{"formula": "HfRuVSi2", "sg": "I-4m2", "xc": "MACE-MPA-0 (machine-learned potential)", "average volume per atom [A^3/atom]": 15.2}
{"formula": "BaPd2Si", "sg": "R-3m", "xc": "BEEF-vdW", "density of states within about 0.2 eV of the Fermi energy [states/eV per atom]": 0.622, "avg. Fermi velocity vF [10⁵ m/s]": 5.475}
{"formula": "MgSc2Ni", "sg": "P4/mmm", "xc": "MACE-MPA-0 (machine-learned potential)", "ΔHf [eV/atom]": -0.28}
{"formula": "ordered Mg0.5Zn0.5O", "sg": "P4/mmm", "case": "+3% axial strain along [110] at fixed cross-section", "xc": "B3LYP", "calculated band-gap energy [eV]": 3.58, "measured": "Mg0.5Zn0.5O (alloy): band gap = 4.5 eV (film, metastable solid solution)"}
{"formula": "TaSnSSe3", "sg": "P3m1", "xc": "r2SCAN+D3(BJ)", "a-axis length [angstrom]": 3.632, "lattice parameter c [angstrom]": 12.31, "density [g/cm³]": 6.714, "average nearest-neighbor distance ⟨dNN⟩ [angstrom]": 2.604, "minimum first-shell distance around Se [angstrom]": 2.628, "longest Se–X distance (X = first-shell neighbor) [angstrom]": 2.661}
{"formula": "ScTlGeBr6", "sg": "P312", "xc": "DFT-LDA", "calculated band-gap energy [eV]": 2.30}
{"formula": "CrTiSi3C5", "sg": "P3m1", "case": "+1% biaxial strain in the (0001) plane", "xc": "r2SCAN meta-GGA", "remark": "without LO-TO splitting", "highest-frequency Γ mode without LO–TO splitting [1/cm]": 821}
{"formula": "K2PdCl3Br", "sg": "Amm2", "xc": "LC-ωPBE+SOC", "average volume per atom [A^3/atom]": 31.2}